DFT results

barium pyrovanadate (Ba2V2O7) (#2); r2SCAN; depth of the electron polaron state below the conduction band minimum 1.86 eV; stabilization energy due to electron self-trapping 0.82 eV
Rb3Bi2(PO4)3 (Ia-3d); r2SCAN; depth of the electron polaron state below the conduction band minimum 2.06 eV; stabilization energy due to electron self-trapping 0.82 eV; electron self-trapping energy at a metal or metalloid site 0.82 eV
lead titanium oxide Pb3TiO6 (#36); r2SCAN+rVV10; depth of the electron polaron state below the conduction band minimum 1.36 eV; stabilization energy due to electron self-trapping 0.51 eV
Li7TaO6 (R3); r2SCAN; depth of the electron polaron state below the conduction band minimum 2.08 eV; stabilization energy due to electron self-trapping 0.88 eV
strontium orthotellurate (Sr3TeO6) (#2); r2SCAN; depth of the electron polaron state below the conduction band minimum 2.48 eV; stabilization energy due to electron self-trapping 0.88 eV; electron self-trapping energy at a metal or metalloid site 0.88 eV
indium titanate (In2TiO5) (#63); r2SCAN+rVV10; depth of the electron polaron state below the conduction band minimum 1.03 eV; stabilization energy due to electron self-trapping 0.29 eV
lithium calcium titanium oxide Li2CaTiO4 (#62); r2SCAN; depth of the electron polaron state below the conduction band minimum 2.50 eV; stabilization energy due to electron self-trapping 1.18 eV; depth of the self-trapped electron level on Ti 2.50 eV